We ran r²SCAN on Ge3Se4O2 [P1, No. 1] and found that its volume per atom is 23.3 Å³ per atom.
We ran r2SCAN+rVV10 on ordered GeS0.5Se1.5 [P-3m1, No. 164] and found that its volume per atom is 22.2 Å³ per atom.
When KAuC2 [P42/mmc, No. 131] is calculated with LDA, the volume per atom is 22.2 Å³ per atom.
We ran r²SCAN on SnGeSi6 [Cm] and found that its volume per atom is 22.0 Å³ per atom.
We ran r²SCAN on Cs4Cu3Ag [Pmm2, No. 25] (+2% isotropic strain within the (001) plane) and found that its volume per atom is 40.4 Å³ per atom.
When Ti4AlSiC2 [P-6m2] is calculated with MACE-MPA-0 (machine-learned potential), the volume per atom is 13.4 Å³ per atom.
We ran rev-vdW-DF2 on Pb4SSe3 [R-3m] and found that its volume per atom is 29.8 Å³ per atom.
When BeZn3Te4 [P-43m, No. 215] is calculated with r2SCAN0, the volume per atom is 26.8 Å³ per atom.
When Hf3AgAu2Zn6 [Immm] is calculated with r²SCAN, the volume per atom is 16.2 Å³ per atom.
When CsCaIrH6 [F-43m, No. 216] is calculated with r2SCAN+SOC, the volume per atom is 14.4 Å³ per atom.
When Pt2Cu2Al [I4/mmm, No. 139] is calculated with r²SCAN, the volume per atom is 13.3 Å³ per atom.
We ran r²SCAN on NbVMo2 [P4/mmm, No. 123] and found that its volume per atom is 15.6 Å³ per atom.